Calculated properties

SbAl3As4 (P3m1, no. 156) / DFT (r2SCAN) (remark: without LO-TO splitting) / top zone-centre optical mode: 362 cm-1